{"formula": "α-cristobalite SiO2(101) with a single-silanol density of 4.9 nm⁻²", "case": "band of the C-H stretch of CH bonded to two C and Ru (4 modes per cell) at the reacting site after the step O-H* + Ru(EtCp)(dmpd) → O-Ru(EtCp)* + Hdmpd (dmpd = 2,4-dimethylpentadienyl), 1.6 nm² per periodic cell", "xc": "r²SCAN+rVV10", "remark": "not checked against measurements; the product may have lower forms", "IIR per cell (E ⊥ surface) [km/mol]": 2.6}
{"formula": "Si", "case": "complex formed by a substitutional Ge impurity and a substitutional N impurity, lowest-energy configuration for each charge state", "xc": "HSE06", "E_f(strained) − E_f(unstrained) for q = +1 at EF = E_VBM, hydrostatic ΔV/V0 = -1.5% [meV]": -210, "E_f(strained) − E_f(unstrained) for q = +1 at EF = E_VBM, hydrostatic ΔV/V0 = +1.5% [meV]": 199, "ΔEf at -2% biaxial strain in the (001) plane, lowest-energy defect orientation, q = +1, EF = E_VBM [meV]": -274, "ΔEf at +2% biaxial strain in the (001) plane, lowest-energy defect orientation, q = +1, EF = E_VBM [meV]": 484, "ΔE_form (-1% strain, uniaxial stress ∥ [110], q = +1, EF at VBM, most stable orientation) [meV]": -16, "ΔE_form (+1% strain, uniaxial stress ∥ [110], q = +1, EF at VBM, most stable orientation) [meV]": 108}
{"formula": "amorphous HfO2 network", "case": "reaction Hf-O + NH3 → Hf-NH2 + H-O of one molecule with one Hf-O bond, for one representative 2.04 Å Hf–O bond, attacked Hf coordinated by 6 O, leaving O by 3 Hf, at 103° and 140° to the breaking bond", "xc": "r²SCAN on r²SCAN+rVV10 geometries", "remark": "barely checked against measurements; a learned potential made the glass; other bonds change too; probably about 0.2 eV too low, to judge by coupled cluster on molecules; the search is unsure in glasses with a metal; includes the molecule's move from another atom, where it may react more easily; the attacked bond doesn't fully break", "reaction barrier measured from the molecule's most stable state beside the bond [eV]": 2.44}
{"formula": "4H-SiC", "sg": "P63mc", "case": "interstitial C, 4H polytype, charge +1, spin 1/2, about C1 symmetry, nucleus: C with 4 Si at 1.84 to 1.90 Å, 3.68 Å from the atom with the most spin, mean of 2 alike", "xc": "DD-PBE0 on HSE06 geometries", "¹³C Fermi contact term a [MHz]": 17.4, "b(¹³C) (where A∥ = a + 2b) [MHz]": 3.46, "Voronoi spin population of the atom [electrons]": 0.033}
{"formula": "AlMe2Cl adsorbed on amorphous Si3N4 with 4.3 F and 4.3 NH per nm²", "case": "coverage 0.86 per nm², intact", "xc": "CCSD(T)-corrected RPA+rSE//r²SCAN+rVV10", "remark": "not checked against measurements; one small patch, and a learned potential made the glass; counts from the monomer, though the vapour can be largely dimers; the surface is metastable, as it has a lower form", "binding energy to the surface (negative if bound) [eV]": -1.24}
{"formula": "Zr5CuSn3", "sg": "#193", "case": "r2SCAN-optimized geometry", "xc": "HSE06", "G/A (ballistic) across (0001) [×10¹⁵ S/m²]": 0.507, "G/A (ballistic) across (10-10) [×10¹⁵ S/m²]": 0.258, "G/A (ballistic) across (11-20) [×10¹⁵ S/m²]": 0.258, "G/A (ballistic) across (10-11) [×10¹⁵ S/m²]": 0.442}
{"formula": "nucleophilic cleavage by F⁻ of the Si–N bond in the Si(NH2)2F-NHSiH3 cluster model of Si3N4 in aqueous media", "case": "no further explicit waters, etchant at 1 mol/L, associative path", "xc": "DLPNO-CCSD(T)/CBS//B3LYP-D4 plus ωB97M-V/SMD solvation", "remark": "this method missed its lab check; with so few waters the separated reactants lie too high, so the etchant seems too reactive", "Gibbs free energy of the reactant complex relative to the separated reactants at 25 °C [kJ/mol]": -4.4, "first transition-state free energy referenced to the reactants at infinite separation (silicon–fluorine bond formation, 25 °C) [kJ/mol]": 13.7, "G(adduct intermediate) − G(separated reactants) at 25 °C [kJ/mol]": -61.5, "ΔG(isolated reactants → transition state 2) for cleavage of the Si–N bond at 25 °C [kJ/mol]": 63.1, "Gibbs free energy change from the separated reactants to the product complex at 25 °C [kJ/mol]": 34.2}
{"formula": "clean (0001) facet of Ru", "case": "tricarbonyl(2,3-dimethylbutadiene)ruthenium adsorbed on a full inhibitor layer of bis(dimethylamino)dimethylsilane (bound by SiMe2(NMe2)2 → SiC6H17N2* + ½ H2; 1.9 per nm²), less one molecule per cell,, surface cell area 1.57 nm², p = 10 Pa", "xc": "transition-state theory on optB88-vdW//r²SCAN+rVV10", "remark": "not checked against measurements; with estimated vibrations", "log10 of the equilibrium fractional coverage by the intact molecule at 250 °C, ignoring reactions": 0.0}
{"formula": "clean (110) facet of Mo", "case": "reaction HBpin → C6H12BO2* + H* (by C-H scission; HBpin = pinacolborane), in-plane cell area 1.12 nm²", "xc": "r²SCAN+rVV10", "remark": "not checked against measurements", "reaction energy from the separated reactants to the adsorbed products, with the surface annealed [eV]": -2.65}
{"formula": "CH2CHCHC adsorbate on the N/Ti-terminated TiN(100) facet", "xc": "optB88-vdW//rev-vdW-DF2", "remark": "the same calculation in rev-vdW-DF2 missed its lab check", "formation energy (reference species: CH4(g), H2(g)) [eV]": 5.29}
{"formula": "amorphous InGaZnO4 with 6.9 OH per nm²", "case": "surface Ga atom (bonded to 3 O, and to Cl of the adsorbate; 1.1 Å below the adsorbate-free surface's top heavy atom) beside reacted MoO2Cl2 (split into ClMoO2 (on O) and Cl (on Ga)), coverage 0.86 per nm²", "xc": "r²SCAN on r²SCAN+rVV10 geometries", "remark": "one small patch, and a learned potential made the glass; the surface is metastable, as it has a lower form; other products may be lower", "net Bader charge of the gallium atom in the ground state [e]": 1.83, "QTAIM charge of Ga in the presence of the core hole, including the hole's charge [e]": 2.20}
{"formula": "clean (110) facet of W", "case": "reaction triazole → C2H3N3* (with its ring open; triazole = 1,2,4-triazole), surface cell area 1.13 nm², p = 10 Pa", "xc": "transition-state theory on rev-vdW-DF2//r²SCAN+rVV10", "remark": "this method missed its lab check on sticking probabilities; with estimated vibrations", "log10(k/s⁻¹) from the adsorbed state at 250 °C": 12.4}
{"formula": "amorphous In-Zn oxide (In:Zn = 1:3)", "case": "In atom (bonded to 6 O; 2.61 Å from the defect) at interstitial H (charge -1; as a hydroxyl; nearest metals Zn at 2.0 Å, Zn at 2.2 Å, Zn at 2.6 Å, In at 2.6 Å and Zn at 2.7 Å)", "xc": "r2SCAN", "remark": "such values missed their lab check, which had only other elements; a learned potential made the glass; it may ionize in a larger cell; metals trap two of the electrons, and in HSE06 such forms are almost never as stable as charge +1", "quadrupole coupling constant C_Q of ¹¹⁵In [MHz]": 174, "electric-field-gradient (EFG) asymmetry η": 0.51}
{"formula": "gaseous NHtBu", "case": "name: tert-butylaminyl radical", "xc": "ωB97M-V without VV10//ωB97X-D3(BJ)", "remark": "not checked against measurements", "electronic contribution to the mean static polarizability [Å^3]": 9.05}
{"formula": "MoSi2", "sg": "#139", "case": "vacancy-mediated Pt diffusion, occupying the Si lattice site, associated with a missing Si atom", "xc": "RPBE on r²SCAN geometries", "remark": "not checked against measurements; may not be converged with the cell's size", "binding energy of the solute–vacancy pair (positive values mean binding) [eV]": 0.29}
{"formula": "amorphous indium gallium zinc oxide (In:Ga:Zn = 2:1:3 in atomic ratio) with interstitial hydrogen", "case": "number of atoms: 162, sample index: 2, Fermi level: CBM, reference: ½H2", "xc": "HISS", "remark": "a learned potential made the glass; the activation energy is too high, to judge by measurements", "sum of the lowest formation energy and the long-range migration barrier, charge +1 [eV]": 0.29}
{"formula": "ferroelectric orthorhombic ZrO2", "case": "Ru-for-Zr substitution", "xc": "HSE06", "ZPL energy for electron capture by the 0 charge state [eV]": 2.80, "lattice reorganization energy λ (e⁻ capture, initial q = 0) [eV]": 0.97, "mean energy of the phonons coupled to electron capture by a center of charge 0 [meV]": 71, "lower bound on the electron–phonon coupling strength (Huang–Rhys S) for electron capture at defect charge 0": 13.6, "classical barrier for nonradiative electron capture in the 0 charge state [eV]": 0.87, "emission peak energy for radiative electron capture in charge state 0 [eV]": 1.84}
{"formula": "gaseous SnH(NH2)", "case": "name: amidohydridotin", "xc": "binary-encounter-Bethe (BEB) theory on Hartree-Fock orbitals with an ωB97M-V threshold", "remark": "not checked against measurements", "k_ion (Maxwellian electrons, kBT = 2 eV) [m³/s]": 5.1e-16, "k_ion (Maxwellian electrons, kBT = 3 eV) [m³/s]": 3.2e-15, "k_ion (Maxwellian electrons, kBT = 5 eV) [m³/s]": 1.6e-14, "k_ion (Maxwellian electrons, kBT = 10 eV) [m³/s]": 6.7e-14}
{"formula": "InN", "case": "Ge-for-In substitution, chemical potentials referenced to the elemental phases", "xc": "HSE06", "remark": "an unsure finite-size correction; not checked against measurements", "midgap formation energy [eV]": -1.59, "stable charge state q at midgap EF [e]": 1, "E_form at the VBM (q = +1) [eV]": -1.93}
{"formula": "the gas-phase dissociative ionization e⁻ + WCl2(OH) → WCl2 + OH⁺ + 2 e⁻", "xc": "CCSD(T)//ωB97X-D3(BJ)", "remark": "not checked against measurements; a ground state's spin is unsure", "0 K thermochemical threshold energy [eV]": 17.74}
{"formula": "non-crystalline Al2O3 with 7.2 surface OH groups per square nanometer", "case": "reaction [C5H7O2]* + Mo(cht)(CO)3 → [C5H7O2]Mo(cht)(CO)2* + CO (Mo(cht)(CO)3 = tricarbonyl(cycloheptatriene)molybdenum) at a full inhibitor layer of acetylacetone (enol) (bound by Hacac + OH* → C5H7O2* + H2O; 3.6 per nm²), surface cell area 1.11 nm², p = 10 Pa", "xc": "transition-state theory on HSE06-D3(BJ)//r²SCAN+rVV10", "remark": "not checked against measurements; an unconfirmed saddle; one patch of a glass that a learned potential made; the separated products may be too high; the slab has a lower form; with estimated vibrations", "log10 of net reaction events per site per second at 150 °C, disregarding competing reactions": -16.9, "log10 of net reaction events per site per second at 250 °C, disregarding competing reactions": -13.6, "log10 of net reaction events per site per second at 350 °C, disregarding competing reactions": -11.5}
{"formula": "CH4 on hydroxylated rutile SnO2(110) (4.7 terminal OH, 4.7 bridging OH per nm²)", "case": "molecular adsorption, coverage 0.78 nm⁻²", "xc": "r²SCAN+rVV10", "minimum non-bonding separation of adsorbate C from surface H [angstrom]": 2.74, "largest change in C–H bond distance upon adsorption [angstrom]": 0.002}
{"formula": "NiAl(110) (clean surface)", "case": "Cl atom (bonded to Ta) of intact adsorbed TaCl5, θ = 1.08 nm⁻²", "xc": "r²SCAN on r²SCAN+rVV10 geometries", "net Bader charge of the chlorine atom in the ground state [e]": -0.54}
{"formula": "CH* → C* + H* on the Si-terminated (111) surface of CoSi2", "xc": "optB88-vdW//rev-vdW-DF2", "remark": "the same calculation in rev-vdW-DF2 missed its lab check; the surface itself rearranges", "activation energy from the adsorbed reactant [eV]": 1.28}
{"formula": "polar orthorhombic (Pca21) Hf0.5Zr0.5O2 with Pb on 3.12% of the cation sites and compensating vacancies on 1.56% of the O sites", "case": "fully relaxed, single Zr16Hf15PbO63 SQS", "xc": "r2SCAN", "remark": "not checked against measurements", "B_VRH [GPa]": 199, "polycrystalline shear modulus in the Hill approximation [GPa]": 105}
{"formula": "HfMo2", "sg": "Fd-3m", "xc": "r²SCAN+SOC", "remark": "not checked against measurements", "product of bulk resistivity and electron mean free path, ρ₀λ, for constant mean free path [×10⁻¹⁶ Ω m²]": 12.2}
{"formula": "gaseous Mg(NHMe)2", "xc": "PBE0-D3(BJ)", "d(Mg-N), centre to ligand [angstrom]": 1.890, "intrinsic atomic orbital (IAO) charge of the central Mg atom [e]": 1.62, "Q_Bader of the central Mg [e]": 1.69}
{"formula": "Pca2_1 Hf0.5Zr0.5O2(001) ferroelectric capacitor with IrAl(110) top and bottom electrodes in short circuit", "case": "8-cation-layer film, cation-ordered, IrAl electrodes (CsCl structure) strained to the film's lattice, monodomain, sharp interfaces, polarization referenced to the cubic fluorite phase", "xc": "r²SCAN+rVV10", "remark": "the same calculation in HSE06 missed its lab check", "Schottky barrier for electrons ΦBn (P away from the contact) [eV]": 2.24, "Φn (P pointing toward the interface) [eV]": 2.23, "p-type Schottky barrier with polarisation pointing away from the interface [eV]": 2.39, "hole SBH at the interface on the head side of the polarization vector [eV]": 2.39}
{"formula": "interstitial B at the coincidence interface of Si-terminated CoSi2(111) with β-Si3N4(0001)", "case": "one solute atom per 0.49 nm², with Si3N4 strained -1.2% and -1.2% to fit a 4:1 surface-cell match at 0° rotation", "xc": "r2SCAN", "remark": "not checked against measurements; an idealized interface, with no sites tried inside the Si3N4; the fracture surfaces are metastable", "free-surface segregation energy from an interstitial site in bulk CoSi2 (negative if bound), solute on the CoSi2 fracture surface [eV]": -1.88}
{"formula": "the gas-phase dissociative electron attachment e⁻ + GeMe3(O2CH) → GeMe3 + O2CH⁻", "xc": "PBE0-D3(BJ)//ωB97X-D3(BJ)", "remark": "not checked against measurements", "0 K thermochemical threshold energy [eV]": 1.03}
{"formula": "isolated Mg⁰–Sb⁰ atom pair", "case": "lowest electronic state obtained, classical binary collision, repulsive part of the potential only, magnesium on antimony at rest, incident energy in the lab frame", "xc": "scalar-relativistic r²SCAN", "remark": "not checked against measurements", "nuclear stopping cross section at 120 eV [eV Å²]": 126, "nuclear stopping cross section at 360 eV [eV Å²]": 227, "nuclear stopping cross section at 1200 eV [eV Å²]": 379}
{"formula": "gas-phase dissociation InMe2(SH) → InMe(SH) + CH3", "xc": "ωB97M-V//ωB97X-D3(BJ)", "remark": "not checked against measurements", "energy required to break the bond at T = 0 K [eV]": 2.71}